DD-PBE0 on r²SCAN geometries gives interstitial Y in amorphous Al<sub>2</sub>O<sub>3</sub> (charge +3, mean over cells) (remark: not checked against measurements; a learned potential made the glass; a lower path may be missing) an effective migration barrier over 10 Å, measured from the lowest site of 4.94 eV. DD-PBE0 on r²SCAN geometries gives interstitial Fe in amorphous SiO<sub>2</sub> (charge +1, mean over cells) (remark: the same calculation in r2SCAN missed its lab check; a learned potential made the glass; an electronic state is unsure) an effective migration barrier over 10 Å, measured from the lowest site of 0.64 eV. DD-PBE0 on r²SCAN geometries gives Y interstitial in hydrogenated amorphous silicon carbonitride (a-SiCN:H, 39 at.% H) (charge +1, mean over cells) (remark: not checked against measurements; the glass is a bond-switching model; a lower path may be missing) an effective migration barrier over 10 Å, measured from the lowest site of 3.82 eV. DD-PBE0 on r²SCAN geometries gives interstitial Sc in amorphous InGaZnO<sub>4</sub> (charge +3, mean over cells) (remark: not checked against measurements; a learned potential made the glass; a lower path may be missing) an effective migration barrier over 10 Å, measured from the lowest site of 3.15 eV. HSE06 on r²SCAN geometries predicts that Ru_i in a-SiBCN:H (8% H) (charge 0, mean over cells) (remark: not checked against measurements; the glass is a bond-switching model; the guest binds to a flaw of the glass in some cells; a saddle is unconfirmed; may be too low, as a lower state was found; an electronic state is unsure) has an effective migration barrier over 10 Å, measured from the lowest site of 4.02 eV. r²SCAN+rVV10 on r²SCAN geometries gives an extra Li atom in amorphous Sc2O3 (charge +1, mean over cells) (remark: not checked against measurements; a learned potential made the glass) an effective migration barrier over 10 Å, measured from the lowest site of 1.31 eV. r²SCAN+rVV10 on r²SCAN geometries gives interstitial Co in amorphous CaMgSi<sub>2</sub>O<sub>6</sub> (charge 0, mean over cells) (remark: not checked against measurements; a learned potential made the glass; charge or spin leaves the guest in some cells) an effective migration barrier over 10 Å, measured from the lowest site of 2.09 eV. HSE06 on r²SCAN geometries gives an extra Co atom in organosilicate glass (SiCOH) with one methyl group to each Si (charge +1, mean over cells) (remark: not checked against measurements; the glass is a bond-switching model; a saddle is unconfirmed) an effective migration barrier over 10 Å, measured from the lowest site of 0.91 eV. HSE06 on r²SCAN geometries gives interstitial Mo in amorphous GeO<sub>2</sub> (charge +1, mean over cells) (remark: not checked against measurements; a learned potential made the glass; charge or spin leaves the guest in some cells; an electronic state is unsure; a lower path may be missing) an effective migration barrier over 10 Å, measured from the lowest site of 4.86 eV. HSE06 on r²SCAN geometries gives a single Li atom inserted into an organosilicate glass network (SiCOH) with a 2:3 ratio of methyl groups to Si atoms (charge +1, mean over cells) (remark: not checked against measurements; the glass is a bond-switching model) an effective migration barrier over 10 Å, measured from the lowest site of 0.81 eV. HSE06 on r²SCAN geometries predicts that an interstitial Al atom in densified a-SiO<sub>2</sub> (charge 0, mean over cells) (remark: not checked against measurements; the glass is a bond-switching model) has an effective migration barrier over 10 Å, measured from the lowest site of 2.78 eV. DD-PBE0 on r²SCAN geometries gives interstitial Sn in amorphous InGaZnO<sub>4</sub> (charge +4, mean over cells) (remark: not checked against measurements; a learned potential made the glass; a lower path may be missing) an effective migration barrier over 10 Å, measured from the lowest site of 3.82 eV. PBEsol on r²SCAN geometries gives amorphous SiOₓ (x = 1.75) containing one interstitial Al atom (charge 0, mean over cells) (remark: not checked against measurements; the glass is a bond-switching model) an effective migration barrier over 10 Å, measured from the lowest site of 1.92 eV. r²SCAN+rVV10 on r²SCAN geometries predicts that an extra Sb atom in organosilicate glass (SiCOH), CH<sub>2</sub> bridge fraction 25% (charge 0, mean over cells) (remark: not checked against measurements; the glass is a bond-switching model; a lower path may be missing; an electronic state is unsure) has an effective migration barrier over 10 Å, measured from the lowest site of 2.02 eV. DD-PBE0 on r²SCAN geometries gives an extra Al atom in amorphous Y2O3 (charge +3, mean over cells) (remark: not checked against measurements; a learned potential made the glass; may be too low, as a lower state was found) an effective migration barrier over 10 Å, measured from the lowest site of 3.81 eV. r2SCAN gives interstitial K in amorphous AlN (charge +1, mean over cells) (remark: not checked against measurements; a learned potential made the glass; a lower path may be missing) an effective migration barrier over 10 Å, measured from the lowest site of 4.52 eV.